Computed values

| Crystal | Symmetry | Theory | Remark | Calculated band gap [eV] |
|---|---|---|---|---|
| Pb₄La₂O₇ | P-1 | r²SCAN+rVV10 | - | 2.62 |
| Tl₃TmSe₃ | P2₁/m | HSE06 hybrid DFT | 4f levels left out | 1.17 |
| CoPdIrO6 | P-31c | HSE06 hybrid DFT | - | 0.84 |
| BaBe₈As₆ | R-3 | HSE06 hybrid DFT | - | 0.86 |
| LiMn₂F₇ | C2/c | HSE06 hybrid DFT | - | 3.33 |
| MgTiPd₂Sb₂ | I-42d | r2SCAN meta-GGA | - | 0.49 |
| EuYCl₄ | C2/c | HSE06 hybrid DFT | - | 0.00 |
| KCeTe₄ | P4/nbm | HSE06 hybrid DFT | - | 0.96 |
| Na3SF | Pnma | r2SCAN meta-GGA | - | 3.23 |
| V₇O₁₃ | P-1 | HSE06 hybrid DFT | - | 0.25 |
| La5Zn | C2/m | r2SCAN meta-GGA | - | 0.00 |
| Rb₂LiDyBr₆ | Fm-3m | HSE06 hybrid DFT | 4f levels left out | 5.37 |